Calculated properties

Task: estimate the r2SCAN shifted to the HSE06 gap result for BiAlO3 in P4mm.
Answer: static index of refraction (electronic only) 2.25, ε_∞ 5.08, real part of the complex refractive index at 589 nm 2.33, static electronic birefringence 0.168, Δn(589 nm) 0.202 and Abbe value 21

Task: estimate the r2SCAN+rVV10 result for C6H5N2Cl in P-1.
Answer: C11 22.2 GPa, C12 11.2 GPa, C13 12.8 GPa, C22 16.8 GPa, C23 11.6 GPa and C33 25.8 GPa

Q: What does r2SCAN+rVV10 give for AlSeBr₇ in #7?
A: The C44 is 7.1 GPa, the C55 is 3.7 GPa, the C66 is 4.0 GPa, the C15 is -0.4 GPa, the C25 is 0.9 GPa and the C35 is -0.5 GPa.

Q: What does r2SCAN give for Y₅Sn₂Si₂ in #64?
A: The N(E_F) is 0.38 per eV per atom.

Task: estimate the r2SCAN+rVV10 result for La3GeN in P4/mbm.
Answer: volume-normalized absorption cross section of a small nanosphere in water (400–700 nm) 15 μm²/μm³ and volume-normalized absorption cross section of a small nanosphere in water (700–1350 nm) 7.4 μm²/μm³

Task: estimate the r2SCAN+U result for NiRhO₄ in #109.
Answer: Ni 3d PDOS per atom integrated over occupied states 8.0, centre of gravity of the occupied Ni 3d states with respect to the Fermi energy -3.64 eV, Rh 4d PDOS per atom integrated over occupied states 6.7, centre of gravity of the occupied Rh 4d states with respect to the Fermi energy -4.10 eV, O 2p PDOS per atom integrated over occupied states 4.8 and centre of gravity of the occupied O 2p states with respect to the Fermi energy -3.79 eV

Task: estimate the r2SCAN result for Ni₁₂Ge₃Si in #123.
Answer: shortest Ni–Ni bond length 2.44 Å, nearest-neighbour Ni–Si distance 2.44 Å and nearest-neighbour Ni–Ge distance 2.49 Å

Task: estimate the r2SCAN+U result for Cu2Fe3PdO8 in R-3m.
Answer: bulk modulus B_0 173 GPa

Q: What does r2SCAN+rVV10 give for the 151Eu Mössbauer spectrum of CsEuS₂ in #194?
A: The Eu isomer shift δ (vs. EuF₃) is -2.1 mm/s.

Q: What does r2SCAN give for SrAmO₄ in #57?
A: The Am 6d PDOS per atom integrated over occupied states is 1.5, the barycentre of the filled part of the Am 6d band referenced to the valence band edge E_v is -4.05 eV, the Am 5f PDOS per atom integrated over occupied states is 5.8, the barycentre of the filled part of the Am 5f band referenced to the valence band edge E_v is -2.32 eV, the O 2p PDOS per atom integrated over occupied states is 4.6 and the barycentre of the filled part of the O 2p band referenced to the valence band edge E_v is -3.09 eV.

Task: estimate the r2SCAN+rVV10 result for Ba₂Ca₂Bi₂Se in #139.
Answer: bandgap pressure coefficient α_P -48.9 meV/GPa, calculated derivative of the band gap with respect to ln V 1.68 eV, calculated direct-gap volume deformation potential a_V 1.66 eV and hydrostatic bulk modulus 34.3 GPa

Task: estimate the r2SCAN+rVV10 result for C₂₀H₁₈N₂O₈ in #2.
Answer: m_e* 3.10 m_e